DFT results

Q: What does HISS give for a (001) slab of ScNiAl$_2$ (~13 Å thick, outermost Al replaced by Ga)?
A: The work function is 4.27 eV.